Computed values

Crystal & System & Theory & Smallest Cu–O_carboxyl WBI & max WBI(Cu–O_carboxyl) & WBI of the Cu–N bond to the ligand's amino group & Cu–OH2 Wiberg bond index \\
\hline
[Cu(C$_{10}$H$_{13}$N$_2$O$_8$)(H$_2$O)]²⁻ anion in water & distorted tetrahedral, singlet, ligand bound by 1 amine N and 2 carboxyl O, protonated at amine N; ligand, in any protonation state: ethylenediaminetetraacetate & ωB97M-V/SMD//B3LYP-D4 with no outer waters & 0.11 & 0.14 & 0.07 & 0.15 \\